First-principles data

diamond cubic Si, B–Cr complex (B_Si–Cr_i), charge 0, spin 5/2, about C3v symmetry, nucleus: Cr with 1 B at 2.25 Å and 9 Si at 2.47 to 2.79 Å, part of the defect and with the most spin by DD-PBE0 on HSE06 geometries => spin density integrated over the atom's Voronoi cell 3.538 electrons